Simulation summary

ωB97M-V/SMD//B3LYP-D4 with no outer waters run on [AlF2(H2O)4]+ in aqueous media, octahedral structure, 2S + 1 = 1 finished: Wiberg bond order from Al to F = 0.48, Wiberg bond order from Al to water = 0.33